DFT results

triclinic Co5Ni7B4 (P1) | PET-OMat-S (machine-learned potential) (remark: doubtful: the cells may differ in a second way, such as a distortion that only some of them made, so their differences needn't come from the stated change) | mixing enthalpy with respect to I-42m Ni3B and I-42m Co3B 35.64 meV per atom